Simulation summary

When ZnSc₂Se₄ spinel is calculated with r2SCAN+rVV10, the energy of formation is -1.63 eV per atom. We ran PBE+U on MnCrVO₅ (C2/c) and found that its largest atomic moment is 4.22 μB, its magnetisation is 0.23 T and its lead of parallel spins over the best other order is -34 meV per magnetic atom. We ran r2SCAN+U on CoMn₂O₄ (Cm) and found that its largest atomic moment is 3.96 μB, its magnetisation is 0.77 T and its lead of parallel spins over the best other order is -36 meV per magnetic atom. As measured, CoMn2O4 (spinel) has a saturation moment per atom of 0.014 μB (4 K). We ran HSE06 on AlTaO4 (I41md) and found that its calculated band gap is 4.35 eV. We ran r2SCAN on NiGaGe (F4̄3m) and found that its bulk modulus is 121 GPa. We ran r2SCAN on Sc₃Zr₃C₂S₄ (P6̄m2) and found that its bulk modulus is 141 GPa. We ran G0W0 with the Wannier-Mott model (from r2SCAN) on ordered RbMgAs₀.₅P₀.₅ (P4mm) (remark: with the Wannier-Mott model standing in for that equation) and found that its calculated optical gap by G0W0 and the Bethe-Salpeter equation is 2.56 eV. When NiHPO₄·3H₂O (P1) is calculated with r2SCAN+U+rVV10, the volume is 7.8 Å³ per atom. When FeB-type HfB (Pnma) is calculated with PBE, the volume is 13.0 Å³ per atom. When Ca₂FeF₆ (P3̄m1) is calculated with r2SCAN, the volume is 12.5 Å³ per atom. We ran r2SCAN+rVV10 on Th6Bi2Sb (I4/mmm) and found that its lowest plasma frequency of any direction is 2.96 eV, its highest plasma frequency of any direction is 4.34 eV, its root-mean-square Fermi velocity is 5.12 10⁵ m/s, its resistivity times mean free path is 17.2 10⁻¹⁶ Ω m², its resistivity times mean free path, along the best axis is 14.7 10⁻¹⁶ Ω m² and its resistivity times mean free path, along the worst axis is 26.3 10⁻¹⁶ Ω m². We ran r2SCAN on BaCe2VN5 (Immm) and found that its shear modulus is 83 GPa and its Young's modulus is 214 GPa. When BaMg₂P₂ (I4/mmm) is calculated with r2SCAN, the energy of formation is -1.10 eV per atom. When Sc₄(SO₄)₅(S₂O₃) (P1) is calculated with r2SCAN, the calculated least direct gap is 3.80 eV. When KMo₂Br₅F₂ (C2) is calculated with HSE06, the calculated band gap is 3.44 eV. When CaUIr₂Ge₆ (P4mm) is calculated with PBE, the largest atomic moment is 2.38 μB, the magnetisation is 0.00 T, the size of the spin polarisation at Fermi level is 0.0 % and the lead of parallel spins over the best other order is -20 meV per magnetic atom.